First-principles data

r2SCAN meta-GGA gives the (100) surface of perovskite SrHfS3 in Pnma (10.6 Å film) a valence band maximum below the vacuum level of 6.28 eV. vdW-DF-C09 predicts that a sheet of SnGeSe2 in P21/m (1-layer) has a valence band maximum below the vacuum level of 4.72 eV. HSE06 hybrid DFT predicts that the (11-20) surface of CsCaSbCl6 in P312 (10.5 Å film) has a valence band maximum below the vacuum level of 7.31 eV. HSE06 hybrid DFT gives the (100) surface of LiZnPO4 in I-4 (7.1 Å film) a valence band maximum below the vacuum level of 8.80 eV. DFT (PBEsol) predicts that the (010) ScYLa2O6 surface in P21/c (8.9 Å thin film) has a valence band maximum below the vacuum level of 5.42 eV. HSE06 hybrid DFT gives a (100) film of TaAsO5 (ca. 10 Å thick, in the ordered crystal's own setting, outermost O sites occupied by Se) a valence band maximum below the vacuum level of 6.11 eV. r2SCAN meta-GGA predicts that the (110) ZnMgSe2 surface in Pna21 (10.7 Å thin film) has a valence band maximum below the vacuum level of 5.91 eV. HSE06 hybrid DFT predicts that the (010) WTiO5 surface in Cm (3.8 Å thin film) has a valence band maximum below the vacuum level of 7.88 eV. LAK gives the (110) face of Al2O3 (alumina) in C2/c (9.3 Å thin film) a valence band maximum below the vacuum level of 8.09 eV. r2SCAN meta-GGA gives the (010) IrTiGe surface in Pnma (7.9 Å thin film) a valence band maximum below the vacuum level of 4.54 eV. r²SCAN+D3(BJ) gives a sheet of Po3Bi2 in R-3m (3 layers) a valence band maximum below the vacuum level of 4.81 eV. r²SCAN+SOC predicts that the (11-20) InB2P2As surface in P3m1 (5.2 Å thin film) has a valence band maximum below the vacuum level of 4.58 eV. TM gives the (001) CdPb4S5 surface in I4/m (11.7 Å thin film) a valence band maximum below the vacuum level of 4.56 eV. mBEEF gives the (110) CsIF surface in I4/mmm (6.2 Å thin film) a valence band maximum below the vacuum level of 5.77 eV. SCAN gives the (11-20) surface of AgAlSe2 in P3m1 (7.4 Å film) a valence band maximum below the vacuum level of 6.00 eV. HSE03 predicts that the (11-20) Al3GaInP5 surface in R3m (5.9 Å thin film) has a valence band maximum below the vacuum level of 5.88 eV. r²SCAN+rVV10 predicts that the (100) NiBaO2 surface in Cmcm (14.1 Å thin film) has a valence band maximum below the vacuum level of 3.08 eV. r2SCAN meta-GGA predicts that the (11-20) CsICl6 surface in R-3m (15.0 Å thin film) has a valence band maximum below the vacuum level of 7.48 eV. HLE17 predicts that a sheet of C3NH5Br in P-1 (2-layer) has a valence band maximum below the vacuum level of 8.16 eV. mBEEF gives the (001) face of NiV2O6 (nickel metavanadate) in C2/c (5.3 Å thin film) a valence band maximum below the vacuum level of 8.62 eV. DFT (PBEsol) gives the (11-20) face of KHS (potassium hydrosulfide) in R3m (12.3 Å thin film) (remark: doubtful: this method may have relaxed the cell to another structure than the given one) a valence band maximum below the vacuum level of 4.84 eV. EV93 predicts that the (100) ZnHg2O3 surface in Cmc21 (15.8 Å thin film) has a valence band maximum below the vacuum level of 4.45 eV. r2SCAN meta-GGA gives the (010) face of Cu2GeS3 (copper germanium sulfide) in Imm2 (16.5 Å thin film) a valence band maximum below the vacuum level of 4.80 eV. TASK predicts that the (010) HgK2Cl4 surface in C2/m (8.3 Å thin film) has a valence band maximum below the vacuum level of 6.76 eV.